wurtzite InP in P63mc
functional: AMSET without the carriers' screening of phonons (r2SCAN's bands fitted to HSE06's, with spin-orbit coupling)
hole mobility at 600 K (AMSET): 36 cm2/V·s
maximum p-type power factor at 600 K from AMSET: 25.5 μW/(cm K²)
Seebeck coefficient calculated with AMSET at 600 K and a hole concentration of 10¹⁹ cm⁻³: 396 uV/K
peak p-type ZT at 600 K with an assumed lattice thermal conductivity: 0.72
AMSET hole mobility along the second-best axis at 600 K: 40 cm2/V·s
Fröhlich scattering rate for holes in the pristine material at 600 K: 61.1 per ps

Ga2Te2S in Cc, monoclinic
functional: AMSET without the carriers' screening of phonons (r2SCAN's bands fitted to HSE06's, with spin-orbit coupling)
hole mobility at 600 K (AMSET): 16 cm2/V·s
maximum p-type power factor at 600 K from AMSET: 9.1 μW/(cm K²)
Seebeck coefficient calculated with AMSET at 600 K and a hole concentration of 10¹⁹ cm⁻³: 379 uV/K
peak p-type ZT at 600 K with an assumed lattice thermal conductivity: 0.38
AMSET hole mobility along the second-best axis at 600 K: 14 cm2/V·s
Fröhlich scattering rate for holes in the pristine material at 600 K: 142.2 per ps

BeGeAs2 in I-42d, tetragonal
functional: AMSET without the carriers' screening of phonons (r2SCAN's bands fitted to HSE06's, with spin-orbit coupling)
hole mobility at 600 K (AMSET): 213 cm2/V·s
maximum p-type power factor at 600 K from AMSET: 47.1 μW/(cm K²)
Seebeck coefficient calculated with AMSET at 600 K and a hole concentration of 10¹⁹ cm⁻³: 357 uV/K
peak p-type ZT at 600 K with an assumed lattice thermal conductivity: 1.28
AMSET hole mobility along the second-best axis at 600 K: 217 cm2/V·s
Fröhlich scattering rate for holes in the pristine material at 600 K: 17.8 per ps

magnesium hafnium nitride (MgHfN2) in I41/amd, tetragonal
functional: AMSET without the carriers' screening of phonons (r2SCAN's bands fitted to HSE06's, with spin-orbit coupling)
hole mobility at 600 K (AMSET): 23 cm2/V·s
maximum p-type power factor at 600 K from AMSET: 7.5 μW/(cm K²)
Seebeck coefficient calculated with AMSET at 600 K and a hole concentration of 10¹⁹ cm⁻³: 329 uV/K
peak p-type ZT at 600 K with an assumed lattice thermal conductivity: 0.32
AMSET hole mobility along the second-best axis at 600 K: 24 cm2/V·s
Fröhlich scattering rate for holes in the pristine material at 600 K: 113.4 per ps

AgHgTeCl in Pbam
functional: AMSET without the carriers' screening of phonons (r2SCAN's bands fitted to HSE06's, with spin-orbit coupling)
hole mobility at 600 K (AMSET): 8 cm2/V·s
Seebeck coefficient calculated with AMSET at 600 K and a hole concentration of 10¹⁹ cm⁻³: 349 uV/K
AMSET hole mobility along the second-best axis at 600 K: 5 cm2/V·s
Fröhlich scattering rate for holes in the pristine material at 600 K: 342.4 per ps
Fröhlich scattering fraction for holes in the impurity-free crystal at 600 K: 89 %
p-type conductivity at p = 10¹⁹ cm⁻³ and 600 K (AMSET): 12 S/cm

AlGaCu2SeS3 in P1, triclinic
functional: AMSET without the carriers' screening of phonons (r2SCAN's bands fitted to HSE06's, with spin-orbit coupling)
hole mobility at 600 K (AMSET): 16 cm2/V·s
maximum p-type power factor at 600 K from AMSET: 17.1 μW/(cm K²)
Seebeck coefficient calculated with AMSET at 600 K and a hole concentration of 10¹⁹ cm⁻³: 448 uV/K
peak p-type ZT at 600 K with an assumed lattice thermal conductivity: 0.58
AMSET hole mobility along the second-best axis at 600 K: 14 cm2/V·s
Fröhlich scattering rate for holes in the pristine material at 600 K: 103.6 per ps

Cd2SiS4 in I-4, tetragonal, temperature: 600, bands: hse06, carriers: holes, doping: 19
functional: AMSET without the carriers' screening of phonons (r2SCAN's bands fitted to HSE06's, with spin-orbit coupling)
hole mobility at 600 K (AMSET): 4 cm2/V·s
AMSET hole mobility along the second-best axis at 600 K: 6 cm2/V·s
Fröhlich scattering fraction for holes in the impurity-free crystal at 600 K: 94 %
Fröhlich scattering rate for holes in the pristine material at 600 K: 337.1 per ps
hole drift mobility μ computed using AMSET at a carrier density of 10¹⁹ cm⁻³ and 600 K: 3 cm2/V·s
p-type conductivity at p = 10¹⁹ cm⁻³ and 600 K (AMSET): 6 S/cm

chalcopyrite SnMgP2
functional: AMSET without the carriers' screening of phonons (r2SCAN's bands fitted to HSE06's, with spin-orbit coupling)
hole mobility at 600 K (AMSET): 28 cm2/V·s
maximum p-type power factor at 600 K from AMSET: 27.7 μW/(cm K²)
Seebeck coefficient calculated with AMSET at 600 K and a hole concentration of 10¹⁹ cm⁻³: 443 uV/K
peak p-type ZT at 600 K with an assumed lattice thermal conductivity: 0.84
AMSET hole mobility along the second-best axis at 600 K: 27 cm2/V·s
Fröhlich scattering rate for holes in the pristine material at 600 K: 78.6 per ps

InZnAsTe in R3m, rhombohedral, temperature: 600, carriers: holes, doping: 19
functional: AMSET, without screening, in r2SCAN with spin-orbit coupling
hole mobility at 600 K (AMSET): 56 cm2/V·s
Seebeck coefficient calculated with AMSET at 600 K and a hole concentration of 10¹⁹ cm⁻³: 360 uV/K
maximum p-type power factor at 600 K from AMSET: 20.4 μW/(cm K²)

TaBO4 in I41/amd
functional: AMSET without the carriers' screening of phonons (r2SCAN's bands fitted to HSE06's, with spin-orbit coupling)
hole mobility at 600 K (AMSET): 4 cm2/V·s
maximum p-type power factor at 600 K from AMSET: 3.7 μW/(cm K²)
Seebeck coefficient calculated with AMSET at 600 K and a hole concentration of 10¹⁹ cm⁻³: 455 uV/K
peak p-type ZT at 600 K with an assumed lattice thermal conductivity: 0.20
AMSET hole mobility along the second-best axis at 600 K: 5 cm2/V·s
Fröhlich scattering rate for holes in the pristine material at 600 K: 216.3 per ps

lutetium zinc nitride (LuZn3N3) in P63/mmc, hexagonal
functional: AMSET without the carriers' screening of phonons (r2SCAN's bands fitted to HSE06's, with spin-orbit coupling)
hole mobility at 600 K (AMSET): 11 cm2/V·s
maximum p-type power factor at 600 K from AMSET: 7.1 μW/(cm K²)
Seebeck coefficient calculated with AMSET at 600 K and a hole concentration of 10¹⁹ cm⁻³: 399 uV/K
peak p-type ZT at 600 K with an assumed lattice thermal conductivity: 0.34
AMSET hole mobility along the second-best axis at 600 K: 14 cm2/V·s
Fröhlich scattering rate for holes in the pristine material at 600 K: 180.2 per ps

Cd5TeSe4 in P3m1, trigonal
functional: AMSET without the carriers' screening of phonons (r2SCAN's bands fitted to HSE06's, with spin-orbit coupling)
hole mobility at 600 K (AMSET): 21 cm2/V·s
maximum p-type power factor at 600 K from AMSET: 1.9 μW/(cm K²)
Seebeck coefficient calculated with AMSET at 600 K and a hole concentration of 10¹⁹ cm⁻³: 240 uV/K
peak p-type ZT at 600 K with an assumed lattice thermal conductivity: 0.10
AMSET hole mobility along the second-best axis at 600 K: 32 cm2/V·s
Fröhlich scattering rate for holes in the pristine material at 600 K: 162.9 per ps

AlInCu2TeS3 in P1, triclinic
functional: AMSET without the carriers' screening of phonons (r2SCAN's bands fitted to HSE06's, with spin-orbit coupling)
hole mobility at 600 K (AMSET): 14 cm2/V·s
maximum p-type power factor at 600 K from AMSET: 16.4 μW/(cm K²)
Seebeck coefficient calculated with AMSET at 600 K and a hole concentration of 10¹⁹ cm⁻³: 464 uV/K
peak p-type ZT at 600 K with an assumed lattice thermal conductivity: 0.63
AMSET hole mobility along the second-best axis at 600 K: 14 cm2/V·s
Fröhlich scattering rate for holes in the pristine material at 600 K: 113.6 per ps

Mg3SeS2 in P-3m1, trigonal, temperature: 600, bands: hse06, carriers: holes, doping: 19
functional: AMSET without the carriers' screening of phonons (r2SCAN's bands fitted to HSE06's, without spin-orbit coupling)
hole mobility at 600 K (AMSET): 4 cm2/V·s
AMSET hole mobility along the second-best axis at 600 K: 6 cm2/V·s
Fröhlich scattering fraction for holes in the impurity-free crystal at 600 K: 87 %
Fröhlich scattering rate for holes in the pristine material at 600 K: 367.2 per ps
hole drift mobility μ computed using AMSET at a carrier density of 10¹⁹ cm⁻³ and 600 K: 4 cm2/V·s
p-type conductivity at p = 10¹⁹ cm⁻³ and 600 K (AMSET): 6 S/cm

CuAlTe2 in I-42d, temperature: 600, bands: hse06, carriers: holes, doping: 19
functional: AMSET without the carriers' screening of phonons (r2SCAN's bands fitted to HSE06's, with spin-orbit coupling)
hole mobility at 600 K (AMSET): 74 cm2/V·s
AMSET hole mobility along the second-best axis at 600 K: 72 cm2/V·s
Fröhlich scattering fraction for holes in the impurity-free crystal at 600 K: 93 %
Fröhlich scattering rate for holes in the pristine material at 600 K: 41.0 per ps
hole drift mobility μ computed using AMSET at a carrier density of 10¹⁹ cm⁻³ and 600 K: 49 cm2/V·s
p-type conductivity at p = 10¹⁹ cm⁻³ and 600 K (AMSET): 78 S/cm

silver indium gallium sulfide (Ag2InGaS4) in I-4, tetragonal
functional: AMSET without the carriers' screening of phonons (r2SCAN's bands fitted to HSE06's, with spin-orbit coupling)
hole mobility at 600 K (AMSET): 7 cm2/V·s
maximum p-type power factor at 600 K from AMSET: 8.8 μW/(cm K²)
Seebeck coefficient calculated with AMSET at 600 K and a hole concentration of 10¹⁹ cm⁻³: 466 uV/K
peak p-type ZT at 600 K with an assumed lattice thermal conductivity: 0.39
AMSET hole mobility along the second-best axis at 600 K: 6 cm2/V·s
Fröhlich scattering rate for holes in the pristine material at 600 K: 189.8 per ps

Al2Cu2Te3S in C2, monoclinic
functional: AMSET without the carriers' screening of phonons (r2SCAN's bands fitted to HSE06's, with spin-orbit coupling)
hole mobility at 600 K (AMSET): 39 cm2/V·s
maximum p-type power factor at 600 K from AMSET: 16.5 μW/(cm K²)
Seebeck coefficient calculated with AMSET at 600 K and a hole concentration of 10¹⁹ cm⁻³: 378 uV/K
peak p-type ZT at 600 K with an assumed lattice thermal conductivity: 0.57
AMSET hole mobility along the second-best axis at 600 K: 32 cm2/V·s
Fröhlich scattering rate for holes in the pristine material at 600 K: 61.0 per ps

Zn2SiS4 in I-4, tetragonal, temperature: 600, bands: hse06, carriers: holes, doping: 19
functional: AMSET without the carriers' screening of phonons (r2SCAN's bands fitted to HSE06's, with spin-orbit coupling)
hole mobility at 600 K (AMSET): 5 cm2/V·s
AMSET hole mobility along the second-best axis at 600 K: 7 cm2/V·s
Fröhlich scattering fraction for holes in the impurity-free crystal at 600 K: 95 %
Fröhlich scattering rate for holes in the pristine material at 600 K: 270.9 per ps
hole drift mobility μ computed using AMSET at a carrier density of 10¹⁹ cm⁻³ and 600 K: 4 cm2/V·s
p-type conductivity at p = 10¹⁹ cm⁻³ and 600 K (AMSET): 6 S/cm

chalcopyrite SnMgAs2
functional: AMSET without the carriers' screening of phonons (r2SCAN's bands fitted to HSE06's, with spin-orbit coupling)
hole mobility at 600 K (AMSET): 44 cm2/V·s
maximum p-type power factor at 600 K from AMSET: 22.8 μW/(cm K²)
Seebeck coefficient calculated with AMSET at 600 K and a hole concentration of 10¹⁹ cm⁻³: 388 uV/K
peak p-type ZT at 600 K with an assumed lattice thermal conductivity: 0.74
AMSET hole mobility along the second-best axis at 600 K: 41 cm2/V·s
Fröhlich scattering rate for holes in the pristine material at 600 K: 59.6 per ps

cadmium beryllium selenide (CdBeSe2) in I-42d, tetragonal
functional: AMSET without the carriers' screening of phonons (r2SCAN's bands fitted to HSE06's, with spin-orbit coupling)
hole mobility at 600 K (AMSET): 12 cm2/V·s
maximum p-type power factor at 600 K from AMSET: 9.3 μW/(cm K²)
Seebeck coefficient calculated with AMSET at 600 K and a hole concentration of 10¹⁹ cm⁻³: 408 uV/K
peak p-type ZT at 600 K with an assumed lattice thermal conductivity: 0.39
AMSET hole mobility along the second-best axis at 600 K: 12 cm2/V·s
Fröhlich scattering rate for holes in the pristine material at 600 K: 184.9 per ps

gallium selenide (Ga4Se3) in Pnnm, orthorhombic
functional: AMSET without the carriers' screening of phonons (r2SCAN's bands fitted to HSE06's, with spin-orbit coupling)
hole mobility at 600 K (AMSET): 22 cm2/V·s
maximum p-type power factor at 600 K from AMSET: 3.3 μW/(cm K²)
Seebeck coefficient calculated with AMSET at 600 K and a hole concentration of 10¹⁹ cm⁻³: 281 uV/K
peak p-type ZT at 600 K with an assumed lattice thermal conductivity: 0.18
AMSET hole mobility along the second-best axis at 600 K: 14 cm2/V·s
Fröhlich scattering rate for holes in the pristine material at 600 K: 156.2 per ps

Mg(OH)F (magnesium hydroxyfluoride) in Pnma, orthorhombic
functional: AMSET without the carriers' screening of phonons (r2SCAN's bands fitted to HSE06's, with spin-orbit coupling)
hole mobility at 600 K (AMSET): 1 cm2/V·s
maximum p-type power factor at 600 K from AMSET: 1.7 μW/(cm K²)
Seebeck coefficient calculated with AMSET at 600 K and a hole concentration of 10¹⁹ cm⁻³: 508 uV/K
peak p-type ZT at 600 K with an assumed lattice thermal conductivity: 0.10
AMSET hole mobility along the second-best axis at 600 K: 0.0 cm2/V·s
Fröhlich scattering rate for holes in the pristine material at 600 K: 716.9 per ps

GaAg2BSe4 in I-4, tetragonal, temperature: 600, bands: hse06, carriers: holes, doping: 19
functional: AMSET without the carriers' screening of phonons (r2SCAN's bands fitted to HSE06's, with spin-orbit coupling)
hole mobility at 600 K (AMSET): 8 cm2/V·s
AMSET hole mobility along the second-best axis at 600 K: 9 cm2/V·s
Fröhlich scattering fraction for holes in the impurity-free crystal at 600 K: 80 %
Fröhlich scattering rate for holes in the pristine material at 600 K: 165.3 per ps
hole drift mobility μ computed using AMSET at a carrier density of 10¹⁹ cm⁻³ and 600 K: 7 cm2/V·s
p-type conductivity at p = 10¹⁹ cm⁻³ and 600 K (AMSET): 12 S/cm

copper indium gallium oxide (Cu2InGaO4) in P-3m1, trigonal
functional: AMSET without the carriers' screening of phonons (r2SCAN's bands fitted to HSE06's, with spin-orbit coupling)
hole mobility at 600 K (AMSET): 2 cm2/V·s
maximum p-type power factor at 600 K from AMSET: 14.0 μW/(cm K²)
Seebeck coefficient calculated with AMSET at 600 K and a hole concentration of 10¹⁹ cm⁻³: 620 uV/K
peak p-type ZT at 600 K with an assumed lattice thermal conductivity: 0.66
AMSET hole mobility along the second-best axis at 600 K: 3 cm2/V·s
Fröhlich scattering rate for holes in the pristine material at 600 K: 304.4 per ps

Nb2SiTe4 in P-1, triclinic
functional: AMSET without the carriers' screening of phonons (r2SCAN's bands fitted to HSE06's, with spin-orbit coupling)
hole mobility at 600 K (AMSET): 100 cm2/V·s
maximum p-type power factor at 600 K from AMSET: 34.8 μW/(cm K²)
Seebeck coefficient calculated with AMSET at 600 K and a hole concentration of 10¹⁹ cm⁻³: 309 uV/K
peak p-type ZT at 600 K with an assumed lattice thermal conductivity: 1.20
AMSET hole mobility along the second-best axis at 600 K: 76 cm2/V·s
Fröhlich scattering rate for holes in the pristine material at 600 K: 17.3 per ps

gallium tin telluride (Ga2SnTe) in I-42d, tetragonal
functional: AMSET without the carriers' screening of phonons (r2SCAN's bands fitted to HSE06's, with spin-orbit coupling)
hole mobility at 600 K (AMSET): 150 cm2/V·s
maximum p-type power factor at 600 K from AMSET: 37.0 μW/(cm K²)
Seebeck coefficient calculated with AMSET at 600 K and a hole concentration of 10¹⁹ cm⁻³: 336 uV/K
peak p-type ZT at 600 K with an assumed lattice thermal conductivity: 1.13
AMSET hole mobility along the second-best axis at 600 K: 143 cm2/V·s
Fröhlich scattering rate for holes in the pristine material at 600 K: 23.4 per ps

rubidium telluride (Rb2Te3) in Pnma, orthorhombic
functional: AMSET without the carriers' screening of phonons (r2SCAN's bands fitted to HSE06's, with spin-orbit coupling)
hole mobility at 600 K (AMSET): 2 cm2/V·s
maximum p-type power factor at 600 K from AMSET: 2.9 μW/(cm K²)
Seebeck coefficient calculated with AMSET at 600 K and a hole concentration of 10¹⁹ cm⁻³: 484 uV/K
peak p-type ZT at 600 K with an assumed lattice thermal conductivity: 0.16
AMSET hole mobility along the second-best axis at 600 K: 2 cm2/V·s
Fröhlich scattering rate for holes in the pristine material at 600 K: 474.5 per ps

beta-NaFeO2-type lithium gallium selenide
functional: AMSET without the carriers' screening of phonons (r2SCAN's bands fitted to HSE06's, with spin-orbit coupling)
hole mobility at 600 K (AMSET): 8 cm2/V·s
maximum p-type power factor at 600 K from AMSET: 4.5 μW/(cm K²)
Seebeck coefficient calculated with AMSET at 600 K and a hole concentration of 10¹⁹ cm⁻³: 385 uV/K
peak p-type ZT at 600 K with an assumed lattice thermal conductivity: 0.22
AMSET hole mobility along the second-best axis at 600 K: 6 cm2/V·s
Fröhlich scattering rate for holes in the pristine material at 600 K: 213.6 per ps

ZnCu2SiSe2S2 in C2, monoclinic
functional: AMSET without the carriers' screening of phonons (r2SCAN's bands fitted to HSE06's, with spin-orbit coupling)
hole mobility at 600 K (AMSET): 13 cm2/V·s
maximum p-type power factor at 600 K from AMSET: 20.1 μW/(cm K²)
Seebeck coefficient calculated with AMSET at 600 K and a hole concentration of 10¹⁹ cm⁻³: 479 uV/K
peak p-type ZT at 600 K with an assumed lattice thermal conductivity: 0.67
AMSET hole mobility along the second-best axis at 600 K: 13 cm2/V·s
Fröhlich scattering rate for holes in the pristine material at 600 K: 122.5 per ps

alpha-cesium monoantimonide
functional: AMSET without the carriers' screening of phonons (r2SCAN's bands fitted to HSE06's, with spin-orbit coupling)
hole mobility at 600 K (AMSET): 3 cm2/V·s
maximum p-type power factor at 600 K from AMSET: 6.4 μW/(cm K²)
Seebeck coefficient calculated with AMSET at 600 K and a hole concentration of 10¹⁹ cm⁻³: 523 uV/K
peak p-type ZT at 600 K with an assumed lattice thermal conductivity: 0.32
AMSET hole mobility along the second-best axis at 600 K: 1 cm2/V·s
Fröhlich scattering rate for holes in the pristine material at 600 K: 508.4 per ps

stannite Cu2CdSiTe4 in I-42m
functional: AMSET without the carriers' screening of phonons (r2SCAN's bands fitted to HSE06's, with spin-orbit coupling)
hole mobility at 600 K (AMSET): 79 cm2/V·s
maximum p-type power factor at 600 K from AMSET: 25.6 μW/(cm K²)
Seebeck coefficient calculated with AMSET at 600 K and a hole concentration of 10¹⁹ cm⁻³: 360 uV/K
peak p-type ZT at 600 K with an assumed lattice thermal conductivity: 0.88
AMSET hole mobility along the second-best axis at 600 K: 73 cm2/V·s
Fröhlich scattering rate for holes in the pristine material at 600 K: 41.4 per ps

Bi2OF4 in C2/c, monoclinic
functional: AMSET without the carriers' screening of phonons (r2SCAN's bands fitted to HSE06's, with spin-orbit coupling)
hole mobility at 600 K (AMSET): 0.0 cm2/V·s
maximum p-type power factor at 600 K from AMSET: 0.8 μW/(cm K²)
Seebeck coefficient calculated with AMSET at 600 K and a hole concentration of 10¹⁹ cm⁻³: 546 uV/K
peak p-type ZT at 600 K with an assumed lattice thermal conductivity: 0.05
AMSET hole mobility along the second-best axis at 600 K: 0.0 cm2/V·s
Fröhlich scattering rate for holes in the pristine material at 600 K: 1211.3 per ps